monoclinic (P21/c) Hf0.5Zr0.5O2 with Gd on 12.5% of cation sites and F on 6.25% of anion sites (stress-free, one quasi-random Hf14Zr14Gd4O60F4 cell) was studied in r2SCAN+rVV10, where its mean atomic charge of Gd from Bader analysis equals 2.21 e, its mean atomic charge of Hf from Bader analysis equals 2.72 e, its mean atomic charge of Zr from Bader analysis equals 2.68 e, its mean atomic charge of O from Bader analysis equals -1.36 e and its mean atomic charge of F from Bader analysis equals -0.81 e.